formula & space group & system & theory & remark & result \\
\hline
sodium magnesium selenide (Na₂MgSe₂) & Ibam, orthorhombic & +2.4% [001] uniaxial strain & PBEsol+D3(BJ) & doubtful & harmonic mean of the directional hole effective masses 0.555 mₑ \\
yttrium scandium indium nitride (YSc₂InN₄) & Cm, monoclinic & +1.5% strain along the [100] axis, no transverse cell relaxation & DFT-PBEsol & - & harmonic mean of the directional hole effective masses 0.416 mₑ; E_strain 2.913 meV atom⁻¹; uniaxial stress (tension positive) 5.284 GPa \\
scandium indium gallium sulfide (Sc₂InGaS₆) & Cm, monoclinic & -1% (001) biaxial strain & DFT-PBEsol & - & harmonic mean of the directional hole effective masses 0.629 mₑ; E_strain 1.313 meV atom⁻¹; half-trace of the in-plane stress tensor (compression negative) -0.918 GPa \\
Pb4Zr2Sb2O13 & Imm2 & -2.4% uniaxial strain along [100] & DFT-PBEsol & doubtful & harmonic mean of the directional hole effective masses 0.894 mₑ \\
CrLiAsBr & P3m1, trigonal & - & DFT-PBE & - & harmonic mean of the directional hole effective masses 1.034 mₑ; highest spin magnetic moment among all atomic sites 2.895 Bohr magnetons \\
Ag3Cu5O4 & Cm & +1.5% biaxial strain in the (001) plane & DFT-PBEsol & doubtful: the gap is so narrow that the bands may be inverted & harmonic mean of the directional hole effective masses 0.836 mₑ \\
ordered Mg₀.₅Hg₀.₅F₂ & Cmmm, orthorhombic & - & DFT (LDA) & doubtful & harmonic mean of the directional hole effective masses 1.597 mₑ \\
Zr₃Si₅C₈ & P3m1, trigonal & - & RPBE & - & harmonic mean of the directional hole effective masses 0.372 mₑ \\
Sn₂HfS₅Se & P3m1, trigonal & - & optB88-vdW & - & harmonic mean of the directional hole effective masses 0.544 mₑ \\
tungsten selenide (WSe₃) & P-42₁m, tetragonal & - & DFT-PBE & - & harmonic mean of the directional hole effective masses 1.543 mₑ \\
Al₃Ga₅Se₆S₂ & P3m1, trigonal & -1% (0001) biaxial strain & PBE+D3(BJ) & - & harmonic mean of the directional hole effective masses 0.399 mₑ; E_strain 2.016 meV atom⁻¹; half-trace of the in-plane stress tensor (compression negative) -1.217 GPa \\
indium gallium aluminum oxide (InGaAl₂O₆) & R3, rhombohedral & (0001) biaxial strain, ε_∥ = +1.6%, ε_⊥ = 0 & DFT-PBE & doubtful & harmonic mean of the directional hole effective masses 3.485 mₑ; E_strain 7.504 meV atom⁻¹ \\
indium gallium aluminum oxide (In₂GaAlO₆) & R3, rhombohedral & - & DFT-PBE & doubtful & harmonic mean of the directional hole effective masses 1.760 mₑ \\
WMoTe4 & - & sheet, +2% biaxial strain in its plane & DFT (LDA) & - & harmonic mean of the directional hole effective masses 0.491 mₑ \\
magnesium cadmium oxide (Mg₅CdO₆) & C2/m, monoclinic & +1.5% (001) biaxial strain & DFT-PBEsol & doubtful & harmonic mean of the directional hole effective masses 1.270 mₑ \\
AlGaBN₃ & P-3m1, trigonal & - & DFT (LDA) & - & harmonic mean of the directional hole effective masses 0.523 mₑ \\